Computed values

Zr on Ta's site in amorphous TaN, mean over sites; RPBE on r2SCAN geometries (remark: not checked against measurements; a learned potential made the glass); substitution energy (against bulk Zr and bulk Ta): -0.99 eV
Sb-substituted NbSi$_{2}$(10-12) (Si-terminated, one Si → Sb, site depth 4.1 Å); rev-vdW-DF2 (remark: this method missed its lab check on pure metals); substitution energy (Sb taken from gaseous SbH3 minus 3/2 H2, Si returned to solid Si): -0.12 eV